First-principles data

1. gallium selenide, sheet: PBE+D3(BJ) valence band maximum below the vacuum level 5.84 eV
2. TiPt2S2Se4, sheet, +1% uniaxial strain along a shortest lattice vector: LDA (remark: doubtful) valence band maximum below the vacuum level 5.86 eV
3. molybdenum diselenide, sheet: WC valence band maximum below the vacuum level 5.33 eV
4. YOBr, sheet: HSE06 valence band maximum below the vacuum level 8.09 eV
5. Bi5SbTe9, sheet, both in-plane lattice constants changed by -1%: r2SCAN+rVV10 valence band maximum below the vacuum level 5.36 eV
6. indium monosulfide, sheet: PBE+D4 valence band maximum below the vacuum level 6.55 eV
7. thallium iodide, sheet: SCAN valence band maximum below the vacuum level 5.50 eV
8. SeTeZr, sheet: LDA (remark: doubtful) valence band maximum below the vacuum level 5.83 eV
9. Mg2SSe6Si, sheet, both in-plane lattice constants changed by +0.75%: PW91 (remark: doubtful: the cells may differ in a second way, such as a distortion that only some of them made, so their differences needn't come from the stated change) valence band maximum below the vacuum level 6.05 eV
10. ordered MoS0.5Se1.5, sheet, uniaxially strained by +3.2% along a shortest lattice vector, transverse dimensions unchanged: LDA (remark: doubtful) valence band maximum below the vacuum level 5.43 eV
11. molybdenum disulfide, sheet, both in-plane lattice constants changed by +4.5%: LDA valence band maximum below the vacuum level 5.94 eV
12. boron antimonide, sheet: r2SCAN valence band maximum below the vacuum level 4.66 eV